Calculated properties

With PBEsol on r2SCAN geometries, we obtain for a primary Si recoil in Si (silicon) in Fd3̄m (144-atom simulation box at 0 K, one trajectory at recoil energy 15.7 eV, 4 bonded Si neighbours, knock-on along [-1 -0.32 -0.49] at 54° to the direction towards one of them, Si atom 4.5 Å forward along the recoil axis and 0.6 Å off it) (remark: not checked against measurements) an excess potential energy ΔE_pot over the pristine lattice at the trajectory's highest-energy snapshot of 11.66 eV.
Calculations on a primary Al recoil in Al₂O₃ (alumina) (corundum lattice, primary knock-on atom with 6 bonds to O, 190-atom simulation cell at 0 K, initial velocity roughly 3° off one bond, towards the bond partner, 3° from the direction of a bonded neighbour and 115° to the c axis, impact parameter 0.1 Å for the O atom 1.9 Å ahead, one run at a recoil energy of 39.1 eV) with RPBE on r2SCAN geometries (remark: not checked against measurements) yield an excess potential energy ΔE_pot over the pristine lattice at the trajectory's highest-energy snapshot of 27.10 eV.